First-principles data

We ran r²SCAN on CaCoF5 [#12] and found that its calculated smallest direct gap is 1.326 eV. When ScPt5In2 [#139] (+1.5% (001) biaxial strain) is calculated with r²SCAN, the density of states within about 0.2 eV of the Fermi level is 0.257 states/eV per atom, the energy relative to the unstrained cell is 4.797 meV/atom and the mean in-plane stress, positive in tension is 2.928 GPa. We ran HSE06 on Lu3Si5N9O [Pbcm] and found that its density is 6.431 g/cm³, its mean distance to the nearest neighbour is 1.804 Å, its lattice constant a is 4.932 Å, its lattice constant b is 16.06 Å, its lattice constant c is 10.53 Å and its mean distance from the Lu site to its 6 nearest neighbours is 2.390 Å. When Ti2V2SiGe [I4mm] (on the lattice of Hf2V2SiGe) is calculated with LDA, the density of states within about 0.2 eV of the Fermi level is 0.657 states/eV per atom. We ran MACE-MPA-0 (machine-learned potential) on CsGdTe2 [#194] and found that its volume is 41 Å³/atom. We ran LAK on ordered Zr0.5Ti0.5Pd [#123] (-1% (001) biaxial strain) and found that its volume is 18 Å³/atom. When NbMo5 [#164] is calculated with HSE12s, the calculated band gap is 0.0 eV. We ran GGA-PBEsol on UPd2Ge2 [#139] (remark: not the ground state) and found that its formation energy is -0.4 eV/atom. We ran HSE06 on Ca2AsN3 [#36] and found that its volume is 15 Å³/atom. We ran TPSS on ordered SnS0.8Se1.2 [#12] (remark: doubtful: it includes the strain energy of another functional's geometry) and found that its formation energy is -0.4 eV/atom. When Mn2Co4SiGe [#123] is calculated with optB88-vdW, the magnetic moment is 1.2 μB/atom. We ran PET-MAD-S 1.6 (machine-learned potential) on Hg2ZnSTe2 [#119] and found that its formation energy is -0.3 eV/atom. When Ba2UCuO6 [#87] is calculated with PBEsol+SOC, the largest spin moment on one atom is 0.529 μB and the largest orbital moment on one atom, in size is 0.150 μB. We ran GGA-PBEsol on PbHg3S4 [#215] and found that its volume is 28 Å³/atom. We ran HSE06 on Al5N2P2As [I-4m2] (remark: doubtful) and found that its calculated smallest direct gap is 0.614 eV. We ran OFR2 on Hf2MnCo3 [#166] (-0.5% (0001) biaxial strain) and found that its calculated band gap is 0.0 eV. When IrAl2 [#225] (+2% uniaxial deformation along [111], cell otherwise fixed) is calculated with HSE06, the calculated band gap is 0.0 eV. We ran LDA on HfPdSb [P-62m] (+1% biaxial strain in the (0001) plane) and found that its density of states within about 0.2 eV of the Fermi level is 0.733 states/eV per atom, its energy relative to the unstrained cell is 1.683 meV/atom and its mean in-plane stress, positive in tension is 1.484 GPa. We ran GGA-PBEsol on Ba5Sb2OSe [#123] and found that its median energy of the optical transitions is 3.135 eV and its hole mass (harmonic mean over directions) is 0.205 m_e. When Zn2GaMg [#51] (uniaxial strain ε = +2% along [001]) is calculated with r²SCAN+SOC, the density of states within about 0.2 eV of the Fermi level is 0.300 states/eV per atom. When MgCaSTe [Amm2] (on the lattice of MgCdSTe) is calculated with HSE06, the calculated smallest direct gap is 1.956 eV. We ran vdW-DF2 on Sr3CaHg4O8 [Pm] (remark: doubtful: it includes the strain energy of another functional's geometry) and found that its formation energy is -2.1 eV/atom. We ran rev-vdW-DF2 on Ge2Ga2Te5 [P-3m1] (-0.5% biaxial strain in the (0001) plane) (remark: doubtful) and found that its energy relative to the unstrained cell is 0.496 meV/atom. We ran GGA-PBEsol on Sc2AlBN4 [#187] and found that its volume is 11 Å³/atom.